Task: estimate the r2SCAN+SOC result for triclinic Au₂Cu₃Pt₂ (P1̄, no. 2).
Answer: DOS within ~0.2 eV of EF 0.391 states/eV per atom

Q: What does hybrid DFT (HSE06) give for the (11-20) surface of Rh2Sn3 (P63/mmc) (6.3 Å film)?
A: The calculated energy gap is 0.00 eV.

Q: What does PBEsol+D3(BJ) give for a neutral Lu vacancy in LuAl3C3 (P63/mmc) (56-atom cell, from the pure elements) (remark: doubtful: it includes the strain energy of another functional's geometry)?
A: The energy of formation is 7.15 eV.

Q: What does PBEsol+SOC give for Cl substituting for Se in UOSe (P4/nmm) (25% Cl) (remark: doubtful)?
A: The DOS within ~0.4 eV of EF is 1.624 states/eV per atom.

Q: What does DFT (r2SCAN) give for ZrRhAs (P-62m)?
A: The mean atomic volume is 16.6 Å3/atom.

Task: estimate the DFT (r2SCAN) result for the (100) surface of MgZnO2 (P4/nmm) (4.5 Å film).
Answer: surface energy per unit area 2.23 J m-2

Task: estimate the DFT (r2SCAN) result for tetragonal Al₅CuIrNi₃ (P4mm, no. 99).
Answer: DOS within ~0.2 eV of EF 0.321 states/eV per atom

Q: What does DFT (PBEsol) give for IrNi3B2 (C2/m)?
A: The K0 is 263 GPa.

Task: estimate the r2SCAN+rVV10 result for Br substituting for Zn (site 1 of 2) in beta-ZnP2 (P21/c) (1 in 16) (remark: doubtful: the moment doesn't fit the electron count, so bands are partly filled on this k-mesh).
Answer: total magnetization of the cell 0.500 μB and maximum local spin moment 0.086 μB

Q: What does hybrid DFT (HSE06) give for the (110) surface of GeSi3 (I-42d) (3.9 Å film, hydrogen-capped)?
A: The calculated Eg^dir is 2.837 eV.

Q: What does BEEF-vdW give for vanadium replacing Al in tetragonal Al₂Ru (I4/mmm, no. 139) (1 in 18)?
A: The energy of substitution is 1.43 eV.

Task: estimate the r2SCAN-L result for orthorhombic Al₈Ir₂V (Immm, no. 71).
Answer: DOS within ~0.4 eV of EF 0.209 states/eV per atom